Computed values

tantalum tungsten molybdenum arsenide Ta4WMo2As2 in I4/mmm, No. 139, (001) slab by r2SCAN+rVV10 -> electron work function 4.57 eV
RhSn in P213, (110) surface by DFT (r2SCAN) -> electron work function 4.64 eV
lithium lanthanum palladium boride LiLaPd6B in P42/mmc, No. 131, (112) slab by DFT (r2SCAN) -> electron work function 3.81 eV
vanadium tungsten germanide VW4Ge3 in I4/mcm, No. 140, (001) slab by DFT (r2SCAN) -> electron work function 4.34 eV
manganese cobalt nickel germanide MnCoNiGe in F-43m, No. 216, (110) slab by DFT (r2SCAN) -> electron work function 4.63 eV
BiTeSe4 in P2/m, (20-1) surface by optB86b-vdW -> electron work function 4.92 eV
rock-salt americium monotelluride, (100) slab by r2SCAN+rVV10 -> electron work function 3.20 eV
intermetallic PdPtInPb in Cmcm, No. 63, (010) slab by DFT (r2SCAN) -> electron work function 3.90 eV
D019 WIr3 in P63/mmc, (0001) surface by DFT (r2SCAN) -> electron work function 5.42 eV
D023-Ga3Zr, (114) slab by DFT (r2SCAN) -> electron work function 4.17 eV
lanthanum copper oxide La3CuO in Cmcm, No. 63, (130) slab by DFT (r2SCAN) -> electron work function 2.63 eV
tantalum zinc nitride Ta3ZnN in Cmcm, No. 63, (130) slab by DFT (r2SCAN) -> electron work function 4.36 eV
MnFeAl2 in I4/mmm, (112) surface by DFT (r2SCAN) -> electron work function 4.62 eV
scandium copper oxide Sc6Cu2O in P21/c, No. 14, (100) slab by r2SCAN+rVV10 -> electron work function 3.59 eV
intermetallic Fe2Pt3Al in P2/m, No. 10, (20-1) slab by DFT (r2SCAN) -> electron work function 4.95 eV
intermetallic AcCuBi2 in I4/mmm, No. 139, (101) slab by r2SCAN+rVV10 -> electron work function 4.10 eV
lanthanum rhodium boride LaRh2B2 in I4/mmm, No. 139, (001) slab, another cut by DFT (PBEsol) -> electron work function 1.36 eV
intermetallic Ni6RuZn in P4/mmm, No. 123, (113) slab by DFT (r2SCAN) -> electron work function 4.71 eV
yttrium nickel phosphide YNi4P4 in P4/mmm, No. 123, (102) slab, no spin by DFT (r2SCAN) -> electron work function 4.33 eV
zirconium nickel germanide ZrNi4Ge2 in P42/mnm, No. 136, (111) slab, no spin by DFT (LDA) -> electron work function 4.56 eV
YHf2 in P6/mmm, (30-31) surface by DFT (r2SCAN) -> electron work function 3.17 eV
intermetallic CoNi2 in P63/mmc, No. 194, (0001) slab by DFT (r2SCAN) -> electron work function 4.77 eV
intermetallic Y2Cu15 in R-3m, No. 166, (0001) slab by DFT (r2SCAN) -> electron work function 4.40 eV
nickel platinum silicide Ni2PtSi6 in C2/c, No. 15, (100) slab, no spin by DFT (r2SCAN) -> electron work function 4.59 eV